DFT results

When B1 MgO(100) grown on rhombohedral Ba₂PCl(101̄4) is calculated with r2SCAN+rVV10 with HSE06 band edges, the valence band step from Ba₂PCl to MgO is -2.56 eV and the conduction band step from Ba₂PCl to MgO is 2.31 eV.
We ran r2SCAN+rVV10 with HSE06 band edges on monoclinic BiO₂(100) grown on α-SeO₂(100) and found that its valence band step from SeO₂ to BiO₂ is 2.66 eV and its conduction band step from SeO₂ to BiO₂ is -0.05 eV.